LDA (VWN) run on Si2GeSn (space group P3m1, trigonal) finished: density of states within about 0.2 eV of the Fermi level = 0.133 states/eV per atom
WC run on intermetallic CuNi2Co3 (space group P4/mmm, tetragonal) finished: density of states within about 0.2 eV of the Fermi level = 1.078 states/eV per atom, spin polarisation near the Fermi level = -71.37 %, largest spin moment on one atom = 1.716 μB
r2SCAN run on strontium calcium gold antimonide (SrCaAuSb) (space group F-43m, cubic) finished: computed smallest direct gap = 0.815 eV
DD-PBE0 run on LiCdSeCl (space group R3m) finished: computed smallest direct gap = 2.972 eV
PBEsol run on Li4OI2 (space group I4/mmm, tetragonal) (remark: doubtful) finished: hole mass (harmonic mean over directions) = 1.070 m_e
PBEsol run on HfZrTa2Si2 (space group I4mm) finished: lowest optical phonon at the zone centre (negative if imaginary) = 108.9 cm⁻¹
SevenNet-0 (machine-learned potential) run on Mg3SSeTe (space group Cm) finished: volume = 27.7 Å³/atom
PET-OMat-S+D3(BJ) (machine-learned potential) run on Li2Ba2BiAs (space group P-6m2) finished: lowest optical phonon at the zone centre (negative if imaginary) = 61.35 cm⁻¹, mean lattice thermal conductivity at 300 K = 1.342 W/(m K), lattice thermal conductivity across the c axis at 300 K = 1.442 W/(m K), lattice thermal conductivity along the c axis at 300 K = 1.144 W/(m K), mean lattice thermal conductivity at 300 K with a single isotope of each element = 1.364 W/(m K)
PET-OMAD-S+D3(BJ) (machine-learned potential) run on Hf2SnS2Se4 (space group P3m1, trigonal), (0001) biaxial strain, ε = +3% finished: energy relative to the unstrained cell = 16.47 meV/atom, mean in-plane stress, positive in tension = 3.778 GPa
r2SCAN+SOC run on intermetallic Sr4MgAg (space group P4/mmm, tetragonal), constrained to the Ca4MgAg lattice finished: density of states within about 0.2 eV of the Fermi level = 0.881 states/eV per atom
PBEsol run on TaMoVCrC2 (space group P4mm, tetragonal), uniaxial strain ε = +1% along [110] finished: lowest optical phonon at the zone centre (negative if imaginary) = 142.8 cm⁻¹
LDA run on copper tungsten sulfide (CuWS4) (space group P2/c, monoclinic) (remark: doubtful: it includes the strain energy of another functional's geometry) finished: formation energy = -0.39 eV/atom